First-principles data

We ran r2SCAN on monoclinic Y2Cu3Zn in Cm and found that its unscreened free-electron (Drude) plasma energy is 4.02 eV, its smallest principal Drude plasma energy ħω_p is 3.25 eV, its lowest plasmon frequency is 12.83 eV, its quasi-static Q_LSPR (−ε_1/ε_2) at 633 nm is 0.81, its solar energy absorption of an opaque layer is 33 % and its T_lum (film thickness 10 nm) is 37 %.